{"compound": "Ge3Si", "space_group": "C2/m", "system": "+1.6% biaxial strain in the (100) plane", "method": "PBEsol", "lowest zone-center optical phonon frequency (negative if imaginary) [1/cm]": 82.41}
{"compound": "orthorhombic scandium orthotantalate (ScTaO4)", "space_group": "Pnc2", "method": "SevenNet-l3i5 (machine-learned potential)", "lowest zone-center optical phonon frequency (negative if imaginary) [1/cm]": 127.7}
{"compound": "tetragonal Au1 Zr2", "space_group": "I4/mmm", "method": "PET-OMAD-S (machine-learned potential)", "lowest zone-center optical phonon frequency (negative if imaginary) [1/cm]": 88.06}
{"compound": "tetragonal As2 Ni2 Sr1", "space_group": "I4/mmm", "system": "+3% biaxial strain in the (001) plane, other dimensions held", "method": "RPBE", "lowest zone-center optical phonon frequency (negative if imaginary) [1/cm]": 46.77}
{"compound": "trigonal Hg3 S2 Se1", "space_group": "P-3m1", "system": "on the lattice of Pb3S2Se", "method": "PBE", "lowest zone-center optical phonon frequency (negative if imaginary) [1/cm]": -166.0}
{"compound": "trigonal As1 Br1 Cd2", "space_group": "P3m1", "system": "+0.5% biaxial strain in the (0001) plane", "method": "PBE", "lowest zone-center optical phonon frequency (negative if imaginary) [1/cm]": 27.93}
{"compound": "α-cadmium indium selenide", "system": "-1.2% uniaxial strain along [100]", "method": "PBEsol", "lowest zone-center optical phonon frequency (negative if imaginary) [1/cm]": 49.04}
{"compound": "rhombohedral K1 Li1 O6 Ta2", "space_group": "R3", "method": "MACE-MPA-0 (machine-learned potential)", "lowest zone-center optical phonon frequency (negative if imaginary) [1/cm]": 48.45}
{"compound": "BN", "space_group": "Fmm2", "system": "+2.4% uniaxial strain along [100]", "method": "GFN1-xTB (tight binding)", "lowest zone-center optical phonon frequency (negative if imaginary) [1/cm]": 643.3}
{"compound": "orthorhombic As2 In3 P1", "space_group": "Pmm2", "system": "-2% biaxial strain in the (001) plane", "method": "PBEsol", "lowest zone-center optical phonon frequency (negative if imaginary) [1/cm]": 37.17}
{"compound": "orthorhombic Ag3 Al2 Cu2 Ni1", "space_group": "Amm2", "method": "PET-OMat-S (machine-learned potential)", "lowest zone-center optical phonon frequency (negative if imaginary) [1/cm]": 54.65}
{"compound": "rhombohedral Al2 N1 P1", "space_group": "R3m", "system": "+0.75% biaxial strain in the (0001) plane", "method": "revPBE", "lowest zone-center optical phonon frequency (negative if imaginary) [1/cm]": 151.8}
{"compound": "rhombohedral Ga1 In1 O6 Sc2", "space_group": "R3", "system": "+3% uniaxial strain along [1-100], other dimensions held", "method": "r2SCAN", "lowest zone-center optical phonon frequency (negative if imaginary) [1/cm]": 144.1, "⟨ε∞⟩": 4.385, "n_avg (long-wavelength limit, mean over directions)": 2.094}
{"compound": "Sr2RuNbO6", "space_group": "P4/mmm", "method": "SevenNet-l3i5 (machine-learned potential)", "lowest zone-center optical phonon frequency (negative if imaginary) [1/cm]": 73.12}
{"compound": "cubic As1 C1 Mn3", "space_group": "Pm-3m", "method": "MACE-MPA-0 (machine-learned potential)", "remark": "not the ground state", "lowest zone-center optical phonon frequency (negative if imaginary) [1/cm]": 37.77}
{"compound": "trigonal As2 Cd2 Sr1", "space_group": "P-3m1", "method": "SevenNet-0 (machine-learned potential)", "lowest zone-center optical phonon frequency (negative if imaginary) [1/cm]": 51.34}
{"compound": "cubic caesium hexachlorogermanate (Cs2GeCl6)", "space_group": "Fm-3m", "system": "-1.5% biaxial strain in the (001) plane", "method": "PBE", "lowest zone-center optical phonon frequency (negative if imaginary) [1/cm]": 47.57}
{"compound": "trigonal O8 Si3 Sn1", "space_group": "P3m1", "method": "MACE-MPA-0+D3(BJ) (machine-learned potential)", "lowest zone-center optical phonon frequency (negative if imaginary) [1/cm]": -212.7}
{"compound": "hexagonal Cu1 P1 Sr1", "space_group": "P6_3/mmc", "method": "r2SCAN", "lowest zone-center optical phonon frequency (negative if imaginary) [1/cm]": 97.42}
{"compound": "kalsilite (KAlSiO4)", "space_group": "P63", "system": "+2% biaxial strain in the (0001) plane", "method": "PBEsol", "remark": "doubtful", "lowest zone-center optical phonon frequency (negative if imaginary) [1/cm]": 47.74}
{"compound": "Zn4HfSiO8", "space_group": "I-4", "method": "SevenNet-0 (machine-learned potential)", "lowest zone-center optical phonon frequency (negative if imaginary) [1/cm]": 76.74}
{"compound": "tetragonal strontium magnesium molybdenum oxide", "system": "+2.4% uniaxial strain along [100]", "method": "PET-OMat-S (machine-learned potential)", "lowest zone-center optical phonon frequency (negative if imaginary) [1/cm]": -53.57}
{"compound": "tetragonal lanthanum oxide chloride (LaOCl)", "space_group": "P4/nmm", "method": "PBEsol", "lowest zone-center optical phonon frequency (negative if imaginary) [1/cm]": 114.5, "⟨ε∞⟩": 4.455, "n_avg (long-wavelength limit, mean over directions)": 2.111, "birefringence (ne − no)": -0.051}
{"compound": "orthorhombic aluminum orthoniobate (AlNbO4)", "space_group": "Cmmm", "system": "+1% uniaxial strain along [001]", "method": "SevenNet-l3i5 (machine-learned potential)", "lowest zone-center optical phonon frequency (negative if imaginary) [1/cm]": -109.6}
{"compound": "trigonal C1 Cd1 S1 Si1", "space_group": "P3m1", "system": "-1% uniaxial strain along [0001]", "method": "SevenNet-0 (machine-learned potential)", "lowest zone-center optical phonon frequency (negative if imaginary) [1/cm]": 96.01}
{"compound": "cubic calcium boride (CaB6)", "space_group": "Pm-3m", "system": "on the lattice of BaB6", "method": "CHGNet 0.3.0 (machine-learned potential)", "lowest zone-center optical phonon frequency (negative if imaginary) [1/cm]": 95.72}
{"compound": "orthorhombic Co2 Pd1 Pt1", "space_group": "Cmmm", "method": "EAM (force field)", "lowest zone-center optical phonon frequency (negative if imaginary) [1/cm]": 58.66}
{"compound": "tetragonal Ge4 Si1", "space_group": "I-4m2", "method": "PBEsol", "lowest zone-center optical phonon frequency (negative if imaginary) [1/cm]": 63.07}
{"compound": "hexagonal barium zirconium trisulfide (BaZrS3)", "space_group": "P6_3/mmc", "method": "PBE", "lowest zone-center optical phonon frequency (negative if imaginary) [1/cm]": -56.08}
{"compound": "tetragonal Au1 Ni1 Si4", "space_group": "P4/mmm", "method": "PET-OMat-S (machine-learned potential)", "lowest zone-center optical phonon frequency (negative if imaginary) [1/cm]": 56.96}
{"compound": "hexagonal Mo1 S4 W1", "space_group": "P-6m2", "method": "r2SCAN+D3(BJ)-ATM", "lowest zone-center optical phonon frequency (negative if imaginary) [1/cm]": 26.52}
{"compound": "trigonal Mo2 Se7 Te1 W2", "space_group": "P3m1", "method": "GFN1-xTB (tight binding)", "lowest zone-center optical phonon frequency (negative if imaginary) [1/cm]": 14.79}